DFT results

Task: estimate the PBEsol (partly with r²SCAN force constants) + T-matrix and Boltzmann transport result for Al at an interstitial site (Al_i) in zinc-blende Ge0.5Si0.5 (ordered structure, +1 charge state, defect concentration 1×10²⁰ cm⁻³, electron-phonon scattering neglected) (remark: the same calculation in r2SCAN missed its lab check on dopants that give free carriers; from a small supercell, whose images affect the defect strongly; the real, disordered material conducts heat much less well).
Answer: reduction of the lattice thermal conductivity at 300 K 43 % and added thermal resistivity at 300 K 7.0 m K/kW

Q: What does r²SCAN+rVV10 give for the reaction SbCl3(g) → SbCl2* + Cl* (dissociative adsorption) at two bonded surface atoms (bare Si and bare Si) on otherwise H-terminated Si(110) (in-plane supercell area 1.25 nm²)?
A: The zero-point correction to the reaction energy (from the separated reactants to the product) is 0.05 eV.

Task: estimate the r²SCAN result for O at the Σ7 (321)[-111] symmetric tilt grain boundary in bcc Mo (most stable site, one solute atom per 0.93 nm²).
Answer: shortest O-Mo distance from the solute 2.05 Å, Bader charge of the O solute -1.23 e and Voronoi volume of the O solute 12.1 Å³

Q: What does transition-state theory on r²SCAN+rVV10 give for the reaction Si-O + HF → Si-F + H-O of one molecule with one Si-O bond in non-crystalline SiOₓ of composition x = 1.75 (Si40O70 cell) (one bond chosen for product stability, 1.63 Å long, coordination 4 O at the attacked Si and 2 Si at the leaving O, angle at that O 139°) (remark: not checked against measurements; the glass is a bond-switching model; may be several orders of magnitude too high; no tunnelling or back reaction)?
A: The log10 of the rate constant in s⁻¹ (once the molecule is beside the bond, 25 °C) is -7.3 and the log10 of the rate per bond in s⁻¹ (in equilibrium with the gas at 1 bar, 25 °C) is -7.4.

Q: What does r²SCAN + one-dimensional multiphonon theory with HSE06 coupling give for interstitial Li in monoclinic HfO2 (P21/c) (net spin 1 μB at charge 0 and 0 μB at charge -1) (remark: one charge is never the lowest (negative U); one charge would lose its carrier to a band; near or past the s-wave limit, so it only shows fast capture; such values missed their lab check badly, and real capture can be far faster)?
A: The direct multiphonon capture cross-section at 300 K (electron capture at charge 0) is 5.1e-17 cm².

Task: estimate the r²SCAN result for an In atom (with a share of the trapped electrons; neighbours O at 2.16, 2.22, 2.25, 2.27 and 2.61 Å; nearest metal In at 2.73 Å; 5.83 Å from the defect) at an O vacancy holding one H (charge -1; as H on metal; the missing O was bonded to 3 In and 1 Zn; nearest metals Zn at 1.6 Å, In at 2.1 Å, In at 2.2 Å, In at 3.6 Å and In at 3.7 Å) in amorphous multicomponent oxide with In, Ga and Zn cations in a mole ratio of 4:1:1 (remark: such values missed their lab check, which had only other elements; a learned potential made the glass; it may ionize in a larger cell; metals trap two of the electrons, and in HSE06 such forms are almost never as stable as charge +1; includes a lasting rearrangement of the glass).
Answer: quadrupole coupling C_Q of ¹¹⁵In -255 MHz and field-gradient asymmetry η 0.79

Task: estimate the r²SCAN-D4//PBE0-D3(BJ) result for the gas-phase reaction TiCl3(OtBu) → TiCl3(OH) + Me2C=CH2 (remark: not checked against measurements).
Answer: reaction enthalpy at 298 K 96.4 kJ/mol

Q: What does r²SCAN ΔSCF on r²SCAN+rVV10 geometries give for a surface Ga atom (bonded to 3 O, and to C of the adsorbate; 0.8 Å below the adsorbate-free surface's top heavy atom) beside the adsorbed product of the step AlMe2* → AlMe* + Me* (earlier: AlMe3 monomer dissociates at its bond to Me) on bare non-crystalline InGaZnO4 (coverage = 0.86/nm2) (remark: its lab check passed, but had no case like this; one small patch, and a learned potential made the glass; the product may have lower forms)?
A: The core-level Ga 2p3/2 binding-energy shift (relative to the substrate's own line) is 0.06 eV, the initial-state part of the Ga 2p3/2 shift (relative to the substrate's own line) is -0.15 eV and the final-state (screening) part of the Ga 2p3/2 shift (relative to the substrate's own line) is 0.21 eV.

Task: estimate the HSE06 result for B substituting for Te (BTe) in α-MoTe2.
Answer: highest stable charge 0.00 e and lowest stable charge -1 e

Task: estimate the GGA-PBEsol result for diffusion of the Si vacancy along the coincidence interface of tetragonal WSi2(110) with Si-terminated 3C-SiC(111) (near-coincidence 4:9 cell, rotated through 0.2°, SiC layer under -1.7% and -2.5% in-plane strain) (remark: the same calculation in r2SCAN missed its lab check; an idealized interface).
Answer: segregation energy from the same defect in bulk WSi2 (negative if bound) -0.20 eV

Task: estimate the r²SCAN+rVV10 result for the reaction RuO4 → RuO3* + O* at a full inhibitor layer of methanethiol (bound by MeSH → CH3S* + ½ H2; 6.3 per nm²), less one molecule per cell, on bare Ru(0001) (1.57 nm² cell) (remark: not checked against measurements; from a constrained structure, not a true saddle; the inhibitors move aside, over an unknown barrier).
Answer: transition-state energy (relative to the separated reactants) -3.83 eV and shift of the transition-state energy by the inhibitor (inhibited less uninhibited surface, each at its best site) 1.43 eV

Q: What does r²SCAN-D4//ωB97X-D3(BJ) give for the gas-phase dissociative ionization e⁻ + LaOBr → LaBr⁺ + O + 2 e⁻ (remark: not checked against measurements)?
A: The thermochemical threshold energy at 0 K is 13.39 eV.

Q: What does a mean-field microkinetic model on r²SCAN+rVV10//rev-vdW-DF2 (worse than guessing on published processes) give for thermal ALD of RuSi on Ru/Si-terminated CsCl-type RuSi(110) from Ru(Me-amd)2(CO)2, then Si2H6 (doses: 10 Pa for 2 s then 100 Pa for 10 s, with 5 s purges, Me-amd: N,N'-dimethylacetamidinate) (remark: this model missed its lab check; growth from the precursor alone may be false; the model has no sink for the precursor's carbon, so any that stays limits growth; no growth of RuSi, with solid Si3N4 favoured; that may be false, as this functional puts deposition too far uphill)?
A: The net Ru growth per cycle (200 °C) is 0.00 atoms/nm² and the net Si growth per cycle (200 °C) is 0.00 atoms/nm².

Task: estimate the DD-RSH-CAM result for H at an interstitial site (H_i) in zircon (ZrSiO4) (remark: a lower state may be missing; this method missed its lab check).
Answer: highest stable charge 1 e and lowest stable charge -1 e

Q: What does r²SCAN+rVV10 give for the etch step *WOF2 + *F → WOF3(g) (the W is an adatom, and takes F from the terrace) on W(110) with 8.0 F per nm² on its terrace (1.13 nm² cell) (remark: the open-shell product is less sure)?
A: The zero-point correction to the reaction energy (to the separated products) is -0.03 eV.

Q: What does optB88-vdW//r²SCAN+rVV10 give for the reaction FC6H4NH2 → C6H5FN* + H* (by N-H scission, opening one of the surface's Si-N bonds) on a-Si3N4 with an areal density of 4.3 per nm² for NH2 and 4.3 per nm² for NH (in-plane cell area 1.16 nm²) (remark: r2SCAN+rVV10 missed its lab check on barriers; a lower path may exist; its edge-sharing tetrahedra may be unusually reactive; one patch of a glass that a learned potential made; the adsorbed and transition states count from slightly different forms of the surface; the slab has a lower form)?
A: The activation barrier (from the adsorbed state) is 1.59 eV.